ordered Ga<sub>0.6</sub>Al<sub>0.4</sub>As (I-4m2), +2% (001) biaxial strain, out-of-plane dimension fixed by GFN1-xTB (tight binding) => total energy per atom referenced to zero strain 7.057 meV atom⁻¹, average in-plane stress (σ<sub>xx</sub> + σ<sub>yy</sub>)/2 (tensile > 0) 2.308 GPa
ordered BeHg<sub>3</sub>S<sub>2.5</sub>Se<sub>1.5</sub> (P3m1) by vdW-DF2 => cell volume per atom 27.2 Å³ per atom